First-principles data

[r²SCAN] CaSe₂O₅ (Pbca): E_hull = 0.0 meV atom⁻¹, cohesive energy = 4.24 eV/atom, density = 3.82 g/cm³
[r2SCAN+rVV10] γ-ZnCl₂: E_hull = 0.0 meV atom⁻¹, cohesive energy = 2.86 eV/atom, density = 3.20 g/cm³; vs experiment: density 3.09 g/cm³ (β, calculated from lattice parameters); ZnCl2 (phase not stated): cohesive energy 789.14 kJ/mol (enthalpy of atomisation at 298.15 K)